DFT results

| Crystal | Space group | System | Method | Remark | Result |
|---|---|---|---|---|---|
| La2InCd | P4/mmm | - | HSE06 | - | B_0 48 GPa |
| Sr5CaAg4Zn2 | #12 | - | r2SCAN+SOC | doubtful: it includes the strain energy of another functional's geometry | E_f -0.20 eV/atom |
| molybdenum mononitride (MoN) | #194 | (11-20) in-plane biaxial strain of +2.4% | SevenNet-0 (machine-learned potential) | without LO-TO splitting | highest phonon wavenumber at q = 0 (without LO–TO splitting) 471 cm^-1 |
| monoclinic AlNbO4 | C2/m | +2% biaxial strain in the (001) plane, other dimensions held | r2SCAN+D3(BJ)-ATM | - | orientationally averaged electronic relative permittivity ε_r,∞ 3.911; orientationally averaged refractive index in the long-wavelength limit 1.978 |
| Nb2VCu2 | #69 | - | optB88-vdW | - | electronic DOS in a window of about ±0.4 eV centered on the Fermi energy 0.683 states/eV per atom |
| Ba3Zr2PbO9 | #164 | - | r2SCAN | - | E_f -3.04 eV/atom |
| inverse spinel iron(II,III) oxide | - | pressure: 5 GPa | HSE06 | - | electronic DOS in a window of about ±0.4 eV centered on the Fermi energy 0.224 states/eV per atom; spin polarisation in the vicinity of the Fermi level -100 % |
| In5Ga2As3Bi4 | #160 | - | optB86b-vdW | - | electronic DOS in a window of about ±0.4 eV centered on the Fermi energy 0.146 states/eV per atom |
| Cd2Si2P3Sb | #5 | - | r2SCAN | - | mean Si-site bond distance (CN = 4) 2.340 angstrom |
| TaNbN | P4/nmm | - | TPSS | - | volume 13.2 Å3/atom |
| Mg2CdHg4S7 | #160 | - | PBEsol | - | E_f -0.61 eV/atom |
| Rh3Cd | #194 | - | mBEEF | - | E_f 0.11 eV/atom |